the gas-phase ion-pair formation e⁻ + SiF(NH2)2 → SiF(NH2)⁺ + NH2⁻ + e⁻ / CCSD(T)//ωB97X-D3(BJ) (remark: not checked against measurements) / thermochemical threshold at 0 K 11.09 eV
gas-phase dissociative electron attachment e⁻ + GeMe3(vinyl) → GeMe2(vinyl)⁻ + CH3 / PBE0-D3(BJ)//ωB97X-D3(BJ) (remark: not checked against measurements) / thermochemical threshold at 0 K 2.04 eV
gas-phase dissociative ionization e⁻ + TaCl4(NMe2) → TaCl3(NMe2)⁺ + Cl + 2 e⁻ / ωB97M-V//ωB97X-D3(BJ) (remark: not checked against measurements) / thermochemical threshold at 0 K 10.22 eV
gas-phase DEA reaction LaF2 + e⁻ → LaF⁻ + F / PBE0-D3(BJ)//ωB97X-D3(BJ) (remark: not checked against measurements) / thermochemical threshold at 0 K 5.79 eV